DFT results

When Ba1 Gd1 I1 O6 [P312, trigonal] is calculated with r²SCAN+SOC, the largest spin moment on one atom is 6.686 μB and the largest orbital moment on one atom, in size is 0.006 μB.
We ran vdW-DF2 on C₃₀H₁₅IN₉ [P1, triclinic] (at 2 GPa) (remark: doubtful: the cell isn't fully relaxed) and found that its largest spin moment on one atom is 0.072 μB.
When K2MnGeF6 [R-3] (+2% biaxial strain in the (0001) plane) is calculated with WC, the largest spin moment on one atom is 4.568 μB.
We ran DFT-PBEsol on EuHCl [P4/nmm] (+1% uniaxial strain along [110]) and found that its largest spin moment on one atom is 6.637 μB, its energy relative to the unstrained cell is 0.365 meV/atom and its uniaxial stress, positive in tension is 0.825 GPa.